{"formula": "chalcopyrite In0.5Al0.5As", "sg": "No. 122", "xc": "hybrid DFT (HSE06)", "calculated energy gap [eV]": 1.58}
{"formula": "KNa2TlBr4", "sg": "No. 74", "xc": "r2SCAN+rVV10", "calculated energy gap [eV]": 2.70}
{"formula": "LuAgF4", "sg": "No. 174", "xc": "hybrid DFT (HSE06)", "calculated energy gap [eV]": 4.50}
{"formula": "ordered Ba0.5Sr0.5PSe3", "sg": "No. 4", "xc": "hybrid DFT (HSE06)", "calculated energy gap [eV]": 3.19}